## Rh4CeB4 in P4_2/nmc, tetragonal, (001)-oriented surface
RPBE results
adsorption energy of CO by RPBE: -1.249 eV

## SrSc2Pt3 in Pnma, slab: large
r²SCAN results
remark: −1.88 eV on another face
adsorption energy of OH by r2SCAN: -2.50 eV

## Zn7CdO8 in Cm, monoclinic
HSE06 results
energy of formation: -1.5 eV/atom

## CuAg2PS4 in I-4, tetragonal
an optimally tuned hybrid (PBE-based) results
tuned share of exact exchange at short range: 26.4 %
spread of the Wannier function that it's tuned on: 3.62 Å²